Calculations on an O vacancy with added H and OH near the interface of amorphous SiO2 on amorphous InGaZnO4 (model 2) (z = 1.7 Å into amorphous SiO2, with z = 0 at interface 1) with HISS (remark: one site in one model; includes a wider rearrangement of the stack; a lower structure may be missing; not checked against measurements) yield a binding energy (positive if bound) relative to a free H atom and a free OH radical (Fermi level at the VBM of amorphous InGaZnO4) of 2.57 eV and a binding energy (positive if bound) relative to a free H atom and a free OH radical (Fermi level at mid-gap of amorphous InGaZnO4) of 6.12 eV.